[vdW-DF-cx] Zn2Rh2Mg, film, in (100) orientation,, about 14 Å thick, orientation given in the ordered crystal's axes, with aluminum in place of the outermost zinc: electron work function = 4.06 eV
[rVV10] rhombohedral V2O3: electronic density of states near the Fermi level (within about 0.4 eV) = 0.743 states/eV per atom, spin polarization near EF = 49.08 %, largest on-site spin moment = 1.138 μ_B [measured: ordered moment = 1.2 μB (for V)]
[DFT-PBEsol] CaNbO3 in R3c, Fe substituting for Ca, 1 in 6: electronic density of states near the Fermi level (within about 0.4 eV) = 0.357 states/eV per atom, spin polarization near EF = -10.80 %, largest on-site spin moment = 2.848 μ_B
[r2SCAN+D3(BJ)] ScPS4 in No. 2: enthalpy of formation = -1.17 eV/atom
[DFT-PBEsol] Pt6Fe in No. 71: electronic density of states near the Fermi level (within about 0.4 eV) = 1.194 states/eV per atom, spin polarization near EF = -2.12 %, largest on-site spin moment = 3.019 μ_B
[r2SCAN+SOC] IrSi in No. 14, (010) facet, film 20.5 angstroms in thickness (remark: doubtful: it includes the strain energy of another functional's geometry): E_surf = 2.19 J m⁻²
[hybrid DFT (HSE06)] Al3InP4 in No. 8: calculated maximum gap around the Fermi energy = 2.405 eV, calculated ε(lowest unoccupied) − ε(highest occupied) = 2.405 eV
[MVS] Mo2Nb in No. 139, (110) facet, film 13.4 angstroms in thickness: electron work function = 4.52 eV